Computed values

Formula  Symmetry  Method  Computed electronic band gap [eV]
cubic perovskite BaSiO<sub>3</sub>  Pm-3m  DFT (r2SCAN)  2.26
Li2Cd3GeTe3Se2S  Cm  G0W0 with spin-orbit coupling  1.92